| Compound | Symmetry | Theory | Nearest-neighbour bond length d(Ni–Si) [angstrom] | Nearest-neighbour bond length d(Sc–Ni) [angstrom] | Nearest-neighbour bond length d(Sc–Si) [angstrom] |
|---|---|---|---|---|---|
| orthorhombic Sc6Ni18Si11 | No. 71 | DFT-r2SCAN | 2.17 | 2.62 | 2.65 |